Formula & Symmetry & Case & Functional & Remark & Result \\
\hline
La-for-W substitution in amorphous WSi$_{2}$ & - & unweighted average over sites & r2SCAN & a learned potential made the glass & atoms-in-molecules (AIM) charge on La 1.18 e; Bader region volume of the La atom 18.8 Å^3; magnetic moment of the lanthanum atom, m(La) 0 μ_B; d$_{min}$(La–X), X = any neighbouring atom 2.72 angstrom \\
IrSi & Pnma & vacancy-mediated migration of lanthanum, Si sublattice, paired with V_Si, lattice parameters b < a < c & r2SCAN & in the lowest pair an atom of Ir has filled the Si vacancy and left its own site empty & net atomic charge of La from Bader analysis, lowest-energy state 1.52 e; μ(La) in the lowest-energy state 0 μ_B; defect relaxation volume in the ground state 8.8 Å^3; nearest lanthanum-iridium separation in the lowest-energy state 2.73 angstrom; nearest lanthanum-silicon separation in the lowest-energy state 3.11 angstrom \\